Simulation summary

When a freestanding 0.21-nm-thick (100)-oriented thin film of titanium nitride (TiN) in Fm-3m (1 ML, T = 300 K, I ∥ [011]) is calculated with PBEsol on rescaled r²SCAN geometries (remark: not checked against measurements), the ballistic conductance per unit width is 3.69 G₀/nm, the area-specific ballistic conductance G<sub>bal</sub>/A is 1.36 ×10¹⁵ S/m², the ballistic conductance per area normalized to the bulk value is 1.07, the relative conductivity σ/σ<sub>bulk</sub> (constant-τ approximation, same τ for both) is 0.641 and the relative contribution of the majority spin channel to the total ballistic conductance is 86 %.
We ran r²SCAN+rVV10 on Cu/Cu(111), single adatom at a B-type step with alternating Cu and Al edge atoms (remark: this method missed its lab check on barriers; the added element's arrangement is assumed) and found that its migration barrier on the upper terrace, by hopping is 0.066 eV, its energy barrier for hops parallel to the step, at its lower edge is 0.381 eV, its activation energy for hopping down over the step edge, starting at the upper edge is 0.482 eV, its Schwoebel barrier for hopping over the step edge (descent saddle less terrace saddle) is 0.411 eV, its descent saddle-point energy for the exchange mechanism, relative to the upper-edge adsorption site is 0.102 eV and its ESB for descent by exchange (descent transition state relative to terrace transition state) is 0.030 eV.
When a substrate-free ZrO<sub>2</sub> film 8 cation layers thick, cut parallel to the (110) plane of the monoclinic P21/c crystal (with 1 adsorbed HF per face in a 39 Å² surface unit cell) is calculated with r²SCAN+rVV10 (remark: the same calculation in HSE06 missed its lab check; sensitive to the arrangement of H; the k-mesh can miss a band edge), the ionisation energy from the bulk band edge (mean of both faces) is 7.65 eV.
We ran LDA on r²SCAN+rVV10 geometries on a free-standing (100) film of 2 cation layers cut from polar orthorhombic (Pca21) Hf0.5Zr0.5O2 (polar axis c, Hf and Zr in alternate planes, bare, faces named by its polarization as cut) (remark: not checked against measurements) and found that its ΔE<sub>bulk</sub> of the parent phase relative to the m-phase (P21/c) is 43.3 meV per cation.
When Y5Pt3 in P63/mcm (r2SCAN structure) is calculated with HSE06, the ρ₀λ product along a (constant mean free path approximation) is 29.6 ×10⁻¹⁶ Ω m², the ρλ along the c axis at constant λ is 12.2 ×10⁻¹⁶ Ω m² and the resistivity scaling figure of merit ρλ (constant-λ approximation, from orientation-averaged σ) is 20.0 ×10⁻¹⁶ Ω m².
When an O atom (bonded to 2 In and 2 Zn; 2.28 Å from the defect) at an O vacancy (charge +2; the missing O was bonded to 1 In, 1 Ga and 2 Zn; nearest metals Zn at 2.0 Å, Zn at 2.3 Å, In at 2.6 Å, Ga at 2.9 Å and Ga at 3.2 Å) in amorphous 5:1:3 indium-gallium-zinc oxide is calculated with r2SCAN (remark: not checked against measurements; a learned potential made the glass; includes a lasting rearrangement of the glass; without the cell's charged background, about 0.2 eV higher per unit of positive charge; with the core hole its sign may differ), the O 1s binding energy shift in the initial-state approximation, relative to the O mean in the pristine film is 0.30 eV and the initial-state chemical shift of the O 1s XPS binding energy from the same atom's defect-free value is 0.61 eV.
When a C atom (in a molecule with no bond to the surface; bonded to 2 H, N and C; one of 4 alike) of intact adsorbed Zr(NEtMe)4 on amorphous SiO2 with 4.1 Si-CH3 per nm² (coverage 0.69 per nm²) is calculated with r²SCAN on r²SCAN+rVV10 geometries (remark: one small patch, and a learned potential made the glass), the atoms-in-molecules (AIM) charge on C in the ground state is 0.46 e, the Bader charge of C with the core hole (hole charge included) is -0.71 e, the number of electrons gained by the adsorbate on core-hole formation from Bader analysis, which overestimates the charge transfer is 0.05 and the range of initial-state C 1s core-level shifts among like atoms (max − min) is 0.11 eV.
When the gas-phase dissociative ionization e⁻ + PH(NMe2) → PH⁺ + NMe2 + 2 e⁻ is calculated with B2GP-PLYP-D3(BJ)//ωB97X-D3(BJ) (remark: not checked against measurements), the 0 K thermochemical threshold energy is 12.97 eV.
When a vacancy on the indium sublattice in bixbyite In<sub>2</sub>O<sub>3</sub> in Ia-3 (6-coordinate In site, mean In–O bond length 2.19 Å, spin-only moments 3 μB (charge +2) and 2 μB (charge +1)) is calculated with r²SCAN + one-dimensional multiphonon theory with HSE06 coupling (remark: the same atoms are lower as another defect; the spin is unsure; one charge would lose its carrier to a band; other routes probably dominate; such values missed their lab check badly, and real capture can be far faster), the σ<sub>n</sub> (direct multiphonon, 300 K, q = +2) is 3.4e-21 cm².
We ran PBEsol on r²SCAN+rVV10 geometries on a free-standing (112) film of 8 cation layers cut from tetragonal (P42/nmc) HfO2 (indexed on a 3.6 × 3.6 × 5.2 Å cell, with 3 × (O added as a peroxide) on each face per 36 Å² cell) (remark: not checked against measurements; it may have no barrier to the lower form; only metastable) and found that its surface energy γ (mean of both faces, relative to the crystal and free O2 at 0 K) is 2.0 J/m2, its energy measured from the monoclinic (P21/c) bulk and a reservoir of free O<sub>2</sub> at 0 K is 692.1 meV per cation, its ΔE per O added as peroxide (from bare film + O<sub>2</sub>, ΔE < 0 favourable) is 0.197 eV and its absolute difference in E<sub>vac</sub> between the top and bottom surfaces is 0.00 eV.
When gaseous Si(NMe2)2(OH)⁻ (singlet, anion of: bis(dimethylamido)(hydroxo)silicon) is calculated with ωB97X-D3(BJ), the ZPVE is 4.839 eV.
We ran LC-ωPBE-D3(BJ)/SMD//B3LYP-D4 on the aqueous cleavage of the Ge-F bond of [GeF5-F]²⁻ by OH⁻ (explicit solvation by 3 extra waters, 1 molar etchant, dissociative channel) (remark: this method missed its lab check; the change with temperature is unreliable; continuum solvation is poor at so high a charge; rough, as its top isn't a saddle) and found that its log10 of the per-bond transition state theory rate in s⁻¹ at 80 °C in 1 M etchant is -10.2.
When tungsten at the aluminum position in cubic AlAs (q = +1, 2 unpaired spins) is calculated with r2SCAN, the W–As distance to the 4 nearest As neighbors is 2.47 Å and the W–As stretching force constant for the 4 nearest As neighbors is 9.4 eV/Å².
When atomic H adsorbed on a free monolayer of WSe<sub>2</sub> (surface concentration 0.66E14 cm-2) is calculated with ωB97M-V//r²SCAN+rVV10 (remark: not checked against measurements), the electronic adsorption energy ΔE<sub>ads</sub>, exothermic negative is -1.01 eV and the adsorption energy referenced to half a gas-phase H<sub>2</sub> molecule is 1.35 eV.
We ran RPBE on rev-vdW-DF2 geometries on one iridium atom on an unsupported, defect-free monolayer of 1H-NbS<sub>2</sub> (remark: the same calculation in r2SCAN+rVV10 missed its lab check) and found that its binding strength at the deepest site, measured from the isolated atom (positive if bound) is 5.74 eV and its ΔE<sub>TS</sub> for atom permeation, referenced to the gas-phase atom is -2.57 eV.
We ran optB86b-vdW on r²SCAN geometries on W migration by the interstitial mechanism in TiC in Fm-3m (remark: not checked against measurements; a lower, disordered structure isn't counted) and found that its migration barrier in all three dimensions is 1.83 eV, its transition-state solution energy of W, highest saddle, vs. elemental bulk W is 10.71 eV, its energy of the true interstitial relative to the lowest-energy configuration, in which it occupies a host site is 1.49 eV and its migration barrier for purely interstitial diffusion, without occupying a host lattice site is 1.09 eV.
We ran r²SCAN on r²SCAN+rVV10 geometries on a C atom (in C9H15Pt; bonded to H, 2 C and Pt; one of 3 alike) of the adsorbed product of the step Pt(MeCp)Me3 → C9H15Pt* + H* (Pt(MeCp)Me3 dissociates at a C-H bond of the ring's methyl) on O-covered Ir(111) (0.25 ML, fcc sites, 2×2) (areal coverage of 0.98 per square nanometer) (remark: the product may have lower forms) and found that its atoms-in-molecules (AIM) charge on C in the ground state is -0.21 e, its Bader charge of C with the core hole (hole charge included) is -1.22 e, its number of electrons gained by the adsorbate on core-hole formation from Bader analysis, which overestimates the charge transfer is 0.68 and its range of initial-state C 1s core-level shifts among like atoms (max − min) is 0.16 eV.
We ran RPBE//rev-vdW-DF2 on the reaction Ru(hfac)2* + O* → Ru(hfac)* + CF3C(O)2CHC(CF3)O* on Ru(0001) (hfac: hexafluoroacetylacetonate) (remark: this method puts whole depositions too far uphill) and found that its ΔE<sub>rxn</sub> (species adsorbed separately) is 1.11 eV.
We ran r²SCAN-D4//ωB97X-D3(BJ) on Zr(NH<sub>2</sub>)<sub>3</sub>(g) dissociating to Zr(NH<sub>2</sub>)<sub>2</sub>(g) and NH<sub>2</sub>(g) (remark: not checked against measurements; a ground state's spin is unsure) and found that its bond dissociation energy D_0 is 4.40 eV.
We ran rev-vdW-DF2//r²SCAN+rVV10 on the reaction [C11H19O2]* + RuO4 → [C11H19O2]O2RuO2* at a full inhibitor layer of 2,2,6,6-tetramethyl-3,5-heptanedione (enol) (bound by Hthd + NH2* → C11H19O2* + NH3; 1.7 per nm²) on amorphous Si<sub>3</sub>N<sub>4</sub> with surface densities of 4.3 NH<sub>2</sub> and 4.3 NH per nm² (lateral cell area: 1.16 nm²) (remark: not checked against measurements; its edge-sharing tetrahedra may be unusually reactive; its electronic state is in doubt; one patch of a glass that a learned potential made; the slab has a lower form) and found that its E<sub>a</sub> from the adsorbed state is 1.15 eV.
We ran r²SCAN molecular dynamics on one impact of a neutral 5 eV Ar atom on graphite (0001) (θ<sub>i</sub> = 45° from the normal, impact parameters b<sub>1</sub> = 1.26 Å and b<sub>2</sub> = 0.43 Å (both top-layer C), T<sub>s</sub> = 0 K, depth = 0 at the topmost host atom, negative above) (remark: the total energy wasn't well conserved; one trajectory, not a mean) and found that its kinetic energy carried by the projectile 1.3 fs into the trajectory is 5.03 eV, its kinetic energy carried by the projectile 15.6 fs into the trajectory is 4.92 eV, its kinetic energy carried by the projectile 28.6 fs into the trajectory is 4.31 eV, its kinetic energy carried by the projectile 44.2 fs into the trajectory is 2.82 eV, its kinetic energy carried by the projectile 62.4 fs into the trajectory is 2.27 eV and its kinetic energy carried by the projectile 80.6 fs into the trajectory is 2.45 eV.
We ran scalar-relativistic LDA on a two-atom system of uncharged Cl and Sc in free space (lowest-lying state found, classical elastic scattering, repulsive part of the interaction, vs. relative kinetic energy) (remark: not checked against measurements) and found that its momentum-transfer cross section at 100 eV is 3.31 Å², its momentum-transfer cross section at 300 eV is 1.95 Å², its momentum-transfer cross section at 1000 eV is 0.903 Å² and its momentum-transfer cross section at 3000 eV is 0.397 Å².
When Sc,Ta-codoped polar orthorhombic HfO<sub>2</sub> (Pca2₁) with 3.12% Sc and 3.12% Ta on the cation sites (zero stress, one Hf<sub>30</sub>ScTaO<sub>64</sub> SQS supercell, coherent switching path through the t-phase) is calculated with HSE06 on r²SCAN+rVV10 geometries, the computed band gap (at the transition state) is 5.7 eV.
We ran PBEsol on germanium at the silicon position in niobium silicide (NbSi<sub>2</sub>) in P6<sub>2</sub>22 (remark: not checked against measurements) and found that its defect formation energy relative to the lowest-energy Ge site at the Nb-rich limit where a native defect becomes spontaneous is 0.00 eV, its defect formation energy relative to the lowest-energy Ge site at the Si-rich limit where a native defect becomes spontaneous is 0.01 eV and its formation energy above that of the most favorable Ge site, for chemical potentials at the middle of their allowed range is 0.00 eV.